{"formula": "(CH3)2NNH2* → N(CH3)2* + NH2* on CO/Mo(110) (CO precoverage = 10.7 nm⁻²)", "case": "supercell area of 1.12 nm²", "xc": "r2SCAN+rVV10//rev-vdW-DF2", "remark": "the same calculation in rev-vdW-DF2 missed its lab check on clean surfaces' barriers", "forward barrier Ea,fwd, referenced to the adsorbed reactant [eV]": 1.03, "change in apparent activation energy relative to the clean surface, both measured from the gas phase [eV]": 1.00}
{"formula": "N2H4* → NH2NH* + H* on Ru(0001) precovered with 5.9 O/nm²", "case": "supercell area of 1.02 nm²", "xc": "RPBE//rev-vdW-DF2", "forward barrier Ea,fwd, referenced to the adsorbed reactant [eV]": 1.13, "reverse activation energy relative to the separately adsorbed products [eV]": 1.19, "change in apparent activation energy relative to the clean surface, both measured from the gas phase [eV]": 0.12}
{"formula": "reaction Ir(CH2CHCHCH2)(Cp)* → Ir(cyclo[CCHCHCHCH])(CH2CHCHCH2)* + H* on Ir(211) precovered with 7.7 CO per nm²", "case": "supercell area of 1.82 nm²", "xc": "rev-vdW-DF2", "remark": "this method missed its lab check on clean surfaces' barriers", "forward barrier Ea,fwd, referenced to the adsorbed reactant [eV]": 1.06, "energy of the activated complex relative to the reactant in the gas phase [eV]": -1.81, "change in apparent activation energy relative to the clean surface, both measured from the gas phase [eV]": 2.34}
{"formula": "splitting of RhCl(PF3)2* into RhCl(PF3)* and PF3* on the (211) face of rhodium with preadsorbed oxygen at 7.9 × 10¹⁴ cm⁻²", "case": "supercell area of 1.78 nm²", "xc": "RPBE//rev-vdW-DF2", "remark": "the surface itself rearranges; the layer rearranges into a higher form than its reference, and a lower one may exist; it may split as it lands; the barrier may be far too high, as the path may not begin at the reactant's lowest pose", "forward barrier Ea,fwd, referenced to the adsorbed reactant [eV]": 0.86}